DFT results

When FeAsO4 (monoclinic, P21/c) is measured, the density is 4.32 g/cm³ (single crystal, specific gravity). At the r2SCAN+U level, tetragonal FeAsO₄ [I4₁md, #109] shows a mass density of 5.47 g cm⁻³.